{"compound": "L12 TiZn3", "method": "optB88-vdW//rev-vdW-DF2", "remark": "not checked against measurements", "harmonic enthalpy of formation at 298 K [eV/atom]": -0.204}